Calculated properties

According to r²SCAN + harmonic transition-state theory, a threefold-coordinated C atom (Si_3≡C•) near the interface of SiO2 on polar 4H-SiC faces (0.8 Å into the 4H-SiC from interface 2, the C face, (000-1), of 4H-SiC against SiO2, total charge +1, reaction: among the atoms of C-H + H on an anion, a step that breaks O-H and forms C-H) (remark: one path at one site in one model; a more direct path may be much lower; the reactants have a lower arrangement; only H's modes are counted; no tunnelling; the same calculation in HSE06 missed its lab check) has a factor by which the forward reaction is faster with hydrogen than with deuterium at 125 °C of 4.2 and a factor by which the forward reaction is faster with hydrogen than with deuterium at 400 °C of 2.5.
According to RPBE//rev-vdW-DF2, the reaction Ti(N(CH3)2)3(Cp)* → Ti(cyclo[CCHCHCHCH])(N(CH3)2)3* + H* on Si-terminated C54-TiSi2(111) precovered with 2.8 (Cp) per nm² (surface cell area 1.82 nm²) (remark: the clean surface was searched harder than the layer; it binds differently on the clean surface) has a ΔΔE_TS (covered − clean, each vs. gas phase) of 1.75 eV.
According to r²SCAN ΔSCF on r²SCAN+rVV10 geometries, an O atom (in ClMoO2; bonded to Mo, and to Hf of the surface) of the adsorbed product of the step N-H* + MoO2Cl2 → N-MoO2Cl* + HCl on amino-functionalized (001) facet of monoclinic-phase HfO2, carrying 3.8 NH2 bridges and 3.8 OH bridges per nm² (areal coverage of 0.95 per square nanometer) (remark: its lab check passed, but had no case like this; the surface is metastable, as it has a lower form; the product may have lower forms) has a ΔBE(O 1s) vs. the substrate peak of 0.13 eV and a final-state term of ΔEB(O 1s) relative to the substrate peak of -0.29 eV.
According to PBEsol on r²SCAN geometries, an extra Mg atom in amorphous ZrB2 (relaxed from the largest voids, mean over sites) (remark: the same calculation in r2SCAN missed its lab check; a learned potential made the glass; single hops understate the barrier to diffusion) has a minimum single-hop barrier of 2.72 eV and a saddle-point solution energy of the lowest-barrier hop vs. bulk Mg of 3.79 eV.
According to r²SCAN (VASP), C-site B at the (111) ISF in C in Fd-3m (charge state 0, with its electron or hole retained, as under heavy doping) has a relaxation volume far from the fault of 1.7 Å³.
At the r²SCAN with half a core hole level, an O atom (neighbours Zn at 1.89 Å (which has 4 O), Zn at 1.96 Å (4 O), In at 2.14 Å (5 O); 2.31 Å from the defect) at an O vacancy (charge +2; the missing O was bonded to 2 In and 2 Zn; nearest metals Zn at 2.3 Å, In at 2.3 Å, In at 2.3 Å, Zn at 2.8 Å and Zn at 3.2 Å) in amorphous 1:1:2 indium-gallium-zinc oxide (remark: such values missed their lab check; a learned potential made the glass) shows a ΔE_onset (O K-edge XAS, relative to the same atom without the defect) of -0.59 eV and an O K-edge absorption centroid shift relative to the same atom without the defect of -0.11 eV.
At the HSE06 level, a Si vacancy near the interface of HfO2 on Si(001) (3.1 Å into the Si from interface 1, the upper (001) face of Si against HfO2) (remark: one site in one model; a metastable level; this method missed its lab check) shows a thermodynamic charge-state transition energy (-1/-2) from the top of the silicon valence band of 0.94 eV.
According to HSE06 (partly with r²SCAN force constants) + T-matrix and Boltzmann transport, Bi_Si in β-Si3N4 in P63/m (orientationally averaged, 1×10²⁰ cm⁻³ defects in the -1 charge state, Bi displaced on relaxation into an interstitial–vacancy-like pair, without phonon–carrier scattering) (remark: the same calculation in r2SCAN missed its lab check on dopants that give free carriers; the defect's scattering is probably a little low; this method makes the pure crystal's conductivity far too high; a defect's relative effect may be much too large) has a relative decrease in lattice thermal conductivity κL at 300 K of 75 %.
At the HSE06-D3(BJ) on r²SCAN+rVV10 geometries level, HfSSe (Se-Hf-S from the top) on HfS2 in the AbC BcA stacking (bottom-up stacking notation, uppercase anions, strained into a commensurate 1×1 cell) (remark: not checked against measurements; sensitive to the layer spacing, which this method didn't relax) shows an interlayer sliding energy measured from the AbC AbC registry of 29.83 meV per unit cell.
At the PBE0-D3(BJ)//ωB97X-D3(BJ) level, the gas-phase ion-pair formation e⁻ + SbCl2(NEtMe) → SbCl(NEtMe)⁺ + Cl⁻ + e⁻ (remark: not checked against measurements) shows a reaction threshold energy from thermochemistry at 0 K of 6.65 eV.
At the r2SCAN level, an In atom (bonded to 5 O; to 4 O without the defect; 2.05 Å from the defect) at an O vacancy holding one H (charge +1; as H on metal; the missing O was bonded to 1 In and 2 Ga; nearest metals Ga at 2.0 Å, In at 2.1 Å, Ga at 2.2 Å, Ga at 3.1 Å and In at 3.6 Å) in amorphous 1:4:1 indium-gallium-zinc oxide (remark: not checked against measurements; a learned potential made the glass; without the cell's charged background, about 0.2 eV higher per unit of positive charge; with the core hole its sign may differ) shows an initial-state ΔBE(In 1s) vs. the In mean in the defect-free film of -0.05 eV and a change in the atom's initial-state In 1s binding energy on introducing the defect of -0.20 eV.
According to DD-PBE0 + transition-state theory with r²SCAN prefactors, a-SnO2 with interstitial H (156-atom model no. 4) (remark: a learned potential made the glass; the activation energy is too high, to judge by measurements on In-Ga-Zn oxides) has a log10 of the defect diffusion coefficient in cm²/s for charge state +1 at 100 °C of -18.0, a log10 of the defect diffusion coefficient in cm²/s for charge state +1 at 200 °C of -14.7, a log10 of the defect diffusion coefficient in cm²/s for charge state +1 at 300 °C of -12.4 and a log10 of the defect diffusion coefficient in cm²/s for charge state +1 at 400 °C of -10.8.
At the r²SCAN-D4/SMD//B3LYP-D4 level, In–As bond cleavage in In(OH)2(H2O)-AsH2 (a cluster model of InAs) by HF in aqueous solution (1 M etchant, 2 more waters treated explicitly, bond from the metal to the incoming group forms first) (remark: this method missed its lab check; includes the metal's uptake of water; the metal may hold too few waters) shows a ΔGRC relative to isolated reactants (T = 25 °C) of -25.6 kJ/mol, a first transition-state free energy referenced to the reactants at infinite separation (indium–fluorine bond formation, 25 °C) of -6.9 kJ/mol, a Gibbs free energy at 25 °C of intermediate Int1 (after the metal binds a new ligand other than water, before bond cleavage) referenced to the infinitely separated reactants of -41.7 kJ/mol, a Gibbs free energy of TS2 (2 H transfers) relative to the separated reactants at 25 °C of 49.4 kJ/mol, a relative Gibbs energy ΔG of INT2 (bond uncleaved, incoming non-water group bound to the metal, 25 °C, separated reactants as zero) of 12.3 kJ/mol and a TS3 free energy vs. free reactants (In-As bond rupture, 25 °C) of 21.5 kJ/mol.
At the r2SCAN level, Cd on In's site next to P on In's site in zinc-blende InP in F-43m (charge -1, C1 symmetry, local vibrational mode: the 2nd highest of 10) shows a harmonic vibrational frequency of 391 cm-1 and a vibrational wavenumber in the harmonic approximation using a cell with 64 sites and a single k point of 392 cm-1.
At the B3LYP-D4/C-PCM level, the second transition state in the aqueous cleavage of the Si-N bond of SiF3-NHSiF3 (a cluster model of silicon nitride) by HF2⁻ (3 further explicit waters, etchant at 1 mol/L, associative path; at this point: 2 H transfers) shows a length of the Si–N bond to the leaving group of 1.740 Å and a magnitude of the imaginary wavenumber of 510 cm-1.
According to LC-ωPBE-D3(BJ)/SMD//B3LYP-D4, joint attack of aqueous H3PO4 and H3O⁺ on cluster-modeled low-k organosilicate (Si(OSiH3)(CH3)2-OSiH3) with Si-O bond rupture (3 more waters included explicitly, 1 mol dm⁻³ etchant with its components already associated, proceeds associatively) (remark: this method missed its lab check; the change with temperature is unreliable) has a log₁₀(k_TST/s⁻¹) per bond (80 °C, [preassociated etchant] = 1 M) of -0.5 and a log₁₀(k_TST/s⁻¹) per bond (160 °C, [preassociated etchant] = 1 M) of 0.1.
According to detailed balance with unit sticking on rev-vdW-DF2, Al(Me-amd)Cl2* on Al-terminated Ni2Al3(10-11) (Me-amd: N,N'-dimethylacetamidinate) (remark: this method missed its lab check on binding energies) has a log₁₀ of the desorption rate coefficient in s⁻¹ at 200 °C of -6.9, a log₁₀ of the desorption rate coefficient in s⁻¹ at 300 °C of -1.9 and a log₁₀ of the desorption rate coefficient in s⁻¹ at 400 °C of 1.6.
According to HSE06, an O vacancy with added 2 H near the interface of SiO2 on relaxed Si0.5Ge0.5(001) (0.0 Å from interface 1 on the amorphous SiO2 side) (remark: one site in one model; not checked against measurements) has a passivation reaction energy relative to H2 molecules, with the Fermi level at Si0.5Ge0.5 midgap (negative if exothermic) of 0.05 eV.
According to HSE06 on r²SCAN geometries, a Ga atom (bonded to 4 O; 3.88 Å from the defect) at interstitial H (charge -1; as a hydroxyl; nearest metals Zn at 2.3 Å, Zn at 2.5 Å, Zn at 2.8 Å, Zn at 3.0 Å and Zn at 3.4 Å) in amorphous ternary oxide containing gallium and zinc in a mole ratio of 1 to 5 (remark: such values missed their lab check; a learned potential made the glass; metals trap two of the electrons, and in HSE06 such forms are almost never as stable as charge +1; includes a lasting rearrangement of the glass) has a ⁷¹Ga quadrupole coupling constant (C_Q) of -6.6 MHz.
At the r²SCAN on HSE06 geometries level, the Hf_La-O_i complex in hexagonal La2O3 in P-3m1 (charge 0, spin 1/2, about Cs symmetry, nucleus: La with 8 O at 2.38 to 2.97 Å, 2.97 Å from the atom with the most spin, mean of 2 alike) (remark: this charge is never the stable one; the isotropic part lacks core polarization) shows a ¹³⁹La Fermi contact hyperfine coupling of -18.9 MHz and an anisotropic HF constant b of ¹³⁹La (defined by A∥ = a + 2b) of -1.28 MHz.
According to r2SCAN, an O atom (bonded to 4 In; 3.58 Å from the defect) at interstitial H (charge -1; as H on metal; nearest metals In at 1.8 Å, In at 2.0 Å, Ga at 3.2 Å, Zn at 3.3 Å and Ga at 3.5 Å) in amorphous 3:1:1 indium-gallium-zinc oxide (remark: such values missed their lab check; a learned potential made the glass; usually not the lowest form at this charge) has a C_Q (e²qQ/h) of ¹⁷O of 2.40 MHz and a quadrupolar asymmetry parameter ηQ of 0.16.
At the PBEsol on r²SCAN geometries level, Mg migration by the vacancy mechanism in IrAl in Pm-3m (on Al's site, paired with a vacancy of Al) (remark: not checked against measurements) shows a binding energy of the solute–vacancy pair (positive values mean binding) of -0.12 eV.
At the harmonic transition-state theory on rev-vdW-DF2 level, CH3CH(CH3)OH* → CH3CH(CH2)OH* + H* on acac-precovered Mo(110) (2.3 acac/nm²) (1.75 nm² cell, acac: acetylacetonate) (remark: this method missed its lab check on clean surfaces' barriers; the layer has a lower arrangement that the search missed; any barrier to entering the layer is left out; may be too fast, as any rise to the separated fragments isn't counted) shows a log10 of the unblocked reaction probability per gas-surface encounter at 300 °C (no blocking by the layer) of -5.9.
At the PBEsol on HSE06 geometries level, Mg_B in h-BN in P63/mmc (at the measured lattice, charge +1, spin 1, about C3v symmetry, nucleus: B with 3 N at 1.44 to 1.45 Å, 3.82 Å from the atom with the most spin, mean of 3 alike) shows a ¹¹B isotropic HFCC of -0.81 MHz, an A_dip(¹¹B) (A∥ = A_iso + 2A_dip) of 0.24 MHz, a boron-11 quadrupole coupling constant (QCC) of 3.44 MHz and a Voronoi spin population of the atom of -0.001 electrons.
At the rev-vdW-DF2 level, the band of the symmetric C-H stretch of CH3 bonded to N (6 modes per cell) at the reacting site after the step Hf(NMe2)4 → Hf(NMe2)3* + NMe2* on Ru(0001) + 1/4 ML O (hcp hollows, 2×2) (cell area 1.0 nm²) (remark: such values missed their lab check in r2SCAN+rVV10; the product may have lower forms) shows an intensity-weighted band centre (harmonic) of 2860 cm-1.
At the RPBE//rev-vdW-DF2 level, the reaction H2* → 2 H* on Al-terminated Al3Ta(110) precovered with 10.0 C per nm² (1.4 nm² cell) (remark: the surface itself rearranges; the layer rearranges into a lower form than its reference; counts from the reactant's rearranged layer; may include a further rebuilding of the surface; the products may have a lower form, or attract; a lower path may have been missed) shows a reverse barrier height, Eb,rev, from products at infinite separation on the surface of 1.04 eV.
At the r²SCAN ΔSCF level, In on Ge's site next to In on Ge's site in diamond-cubic Ge in Fd-3m (at the measured lattice, charge 0, atom: Ge with 3 Ge at 2.43 to 2.46 Å and 1 In at 2.54 Å, 2.5 Å from the defect) (remark: such values missed their lab check; one k-point can split like atoms by about 0.3 eV) shows a Ge 2p core-electron binding energy shift (ΔCEBE) relative to the pristine lattice of -0.35 eV, an initial-state component of the germanium 2p XPS chemical shift, referenced to the defect-free host of -0.28 eV and a final-state term of the Ge 2p CLS (referenced to the defect-free bulk) of -0.07 eV.
According to r²SCAN+rVV10//rev-vdW-DF2, Al(CH3)2 adsorbed on Al/Ni-terminated NiAl(110) precovered with 1.2 iPr-dad per nm² (1.64 nm² cell, iPr-dad: 1,4-diisopropyl-1,4-diazabutadiene) (remark: the same calculation in rev-vdW-DF2 missed its lab check on clean surfaces) has a formation energy relative to Al(s), CH4(g) and H2(g) of 0.04 eV.
At the PBEsol level, polar orthorhombic (Pca21) ZrO2 with Ca on 6.25% of the cation sites and Ta on 12.5% of the cation sites (zero stress, single Zr26Ta4Ca2O64 SQS, homogeneous polarization switching via the tetragonal phase) (remark: the same calculation in r2SCAN+rVV10 missed its lab check; real films switch at far lower fields) shows an intrinsic switching field from the maximum slope of the energy path, forward of 9.7 MV/cm and a theoretical intrinsic coercivity from the steepest slope of the polarization-reversal path, backward of 10.5 MV/cm.
According to PW6B95-D3(BJ)//ωB97X-D3(BJ), the Ta(CH3O)4(HCHO)···OH product complex formed by gas-phase abstraction from Ta(CH3O)5 by atomic oxygen (spin triplet) (remark: not checked against measurements) has an enthalpy change from the free reactants at 298 K of -152.4 kJ/mol.
At the HISS level, S on O's site next to Zr on Si's site in alpha-quartz SiO2 in P3221 (net spin 1 μB at charge -1 and 0 μB at charge -2) (remark: it has rearranged away from the named sites) shows a generalised configuration coordinate offset ΔQ between the -1 and -2 charge states of 10.44 amu^½ Å and a largest shift in atomic position between the relaxed -1 and -2 charge states of 0.88 Å.
According to transition-state theory with Eckart tunneling on CCSD(T)//ωB97X-D3(BJ), the homogeneous gas-phase protolytic reaction between Sn(CH3)4 and N2H4 producing Sn(NH2NH)(CH3)3 and CH4 (remark: the same calculation in ωB97M-V missed its lab check on rates; its basis overbinds saddles with such heavy atoms, so the barrier is probably too low) has a log10 k_HPL at 100 °C (k in cm³/molecule/s) of -36.7, a log10 k_HPL at 200 °C (k in cm³/molecule/s) of -31.8, a log10 k_HPL at 300 °C (k in cm³/molecule/s) of -28.5 and a log10 k_HPL at 400 °C (k in cm³/molecule/s) of -26.2.